Compound & Case & Functional & Remark & Result \\
\hline
OH⁻-mediated In–P bond scission in the InP model cluster In(OH)$_2$(H$_2$O)-PH$_2$ in water & 2 further explicit waters, etchant at 1 mol/L, hydrolysis & r²SCAN-D4/SMD//B3LYP-D4 & this method missed its lab check; the change with temperature is unreliable; the metal has fewer neighbors than in many solids, so may react far more easily than its film; the metal may hold too few waters; ωB97M-V's barriers on metals are below measured ones & log10 of the per-bond transition state theory rate in s⁻¹ at 80 °C in 1 M etchant -1.9 \\
reaction in which H$_2$SO$_4$ cleaves the Ti–N bond of Ti(OH)$_3$-NHTi(OH)$_3$, a model fragment of an oxidised titanium nitride surface, in an aqueous medium & 3 further explicit waters, etchant at 1 mol/L, its parts already together, a path on which the metal first binds the new group & PBE0-D3(BJ)/SMD//B3LYP-D4 & this method missed its lab check; the metal has fewer neighbors than in many solids, so may react far more easily than its film; the metal may hold too few waters; ωB97M-V's barriers on metals are below measured ones; forms with a further bridge, which can be much lower, were left out & decadic logarithm of the Eyring–Polanyi rate per bond in s⁻¹ at 25 °C with the pre-formed etchant complex at 1 mol dm⁻³ 6.7 \\
H$_2$O$_2$-induced oxidation in water of the Ge–Si linkage in a GeH$_2$(SiH$_3$)–SiH$_3$ cluster representing SiGe & 1 further explicit water, etchant at 1 mol/L, multistep oxidation & DLPNO-CCSD(T)/CBS//B3LYP-D4 plus ωB97M-V/SMD solvation & this method missed its lab check; the change with temperature is unreliable; ωB97M-V's barriers for Ge and SiGe are far above those from measured etch rates & log10 of the per-bond transition state theory rate in s⁻¹ at 80 °C in 1 M etchant -11.0 \\
aqueous cleavage of the Si-O bond of SiF-O at a corner of the cube Si8O12, whose other corners bear H (a cluster model of SiO2) by OH⁻ & 3 further explicit waters, etchant at 1 mol/L, associative path & LC-ωPBE-D3(BJ)/SMD//B3LYP-D4 & this method missed its lab check; the change with temperature is unreliable & log10 of the per-bond transition state theory rate in s⁻¹ at 80 °C in 1 M etchant 2.2 \\
B-O hydrolysis step in the dissolution of borosilicate glass by liquid water (cluster model B(OH)$_2$-OSi(OH)$_3$) & 4 further explicit waters, in pure water, associative path & r²SCAN-D4/SMD//B3LYP-D4 & this method missed its lab check; the change with temperature is unreliable & per-bond log10 TST rate (rate in s⁻¹) in water alone at T = 80 °C 4.9; per-bond log10 TST rate (rate in s⁻¹) in water alone at T = 160 °C 4.4 \\
wet-etch step in which aqueous NH$_2$OH, reacting through its O, breaks the Ga-O bond of Ga(OH)$_2$(H$_2$O)-OGa(OH)$_2$(H$_2$O) (cluster model for Ga$_2$O$_3$) & 3 further explicit waters, etchant at 1 mol/L, a path on which the metal first binds the new group & LC-ωPBE-D3(BJ)/SMD//B3LYP-D4 & this method missed its lab check; the change with temperature is unreliable; the metal has fewer neighbors than in many solids, so may react far more easily than its film; the metal may hold too few waters; ωB97M-V's barriers on metals are below measured ones; forms with a further bridge, which can be much lower, were left out & log10 of the per-bond transition state theory rate in s⁻¹ at 80 °C in 1 M etchant 8.4 \\
the aqueous cleavage of the Ge-Si bond of GeH(OH)2-SiH3 (a cluster model of SiGe) by OH⁻ with N(CH3)4⁺ & 3 further explicit waters, etchant at 1 mol/L, its parts already together, associative path & PBE0-D3(BJ)/SMD//B3LYP-D4 & this method missed its lab check; the change with temperature is unreliable; ωB97M-V's barriers for Ge and SiGe are far above those from measured etch rates & decadic logarithm of the Eyring–Polanyi rate per bond in s⁻¹ at 80 °C with the pre-formed etchant complex at 1 mol dm⁻³ 0.6 \\
the aqueous cleavage of the Si-N bond of Si(OH)3-NHSiH3 (a cluster model of silicon nitride) by OH⁻ & no further explicit waters, etchant at 1 mol/L, associative path & DLPNO-CCSD(T)/CBS//B3LYP-D4 plus ωB97M-V/SMD solvation & this method missed its lab check; the change with temperature is unreliable; with so few waters the barrier may be far off; ωB97M-V's Si-N barriers are far below those from measured etch rates & log10 of the per-bond transition state theory rate in s⁻¹ at 80 °C in 1 M etchant 2.1 \\